Task: estimate the HSE result for Li2MnV(PO4)2F2 (P-1).
Answer: maximum absolute local magnetic moment on Mn (atomic-sphere integration) 3.37 Bohr magnetons and maximum absolute local magnetic moment on V (atomic-sphere integration) 1.52 Bohr magnetons